β-lithium orthophosphate, uniaxial [100] strain of -3%; LDA; energy relative to the unstrained structure 2.864 meV atom⁻¹; σ (uniaxial, tension positive) -3.415 GPa
Mn1 Pd4 Pt1 [C2/m], (001) plane strained biaxially by +2%; CHGNet 0.3.0 (machine-learned potential); energy relative to the unstrained structure 6.251 meV atom⁻¹; half-trace of the in-plane stress tensor (compression negative) 3.175 GPa